DFT results

Compound  Space group  Functional  Result
VW  P4/nmm  r2SCAN  states at Fermi level with spin-orbit coupling 0.88 per eV per atom; cohesive energy with spin-orbit coupling 6.17 eV/atom
Ba2Au6GaAl  C2/m  r2SCAN  states at Fermi level with spin-orbit coupling 0.34 per eV per atom
Nb₆WIn  Pm-3, No. 200  r2SCAN  states at Fermi level with spin-orbit coupling 0.64 per eV per atom
HfTi₄Al  Cmmm, No. 65  r2SCAN  states at Fermi level with spin-orbit coupling 1.20 per eV per atom; cohesive energy with spin-orbit coupling 4.84 eV/atom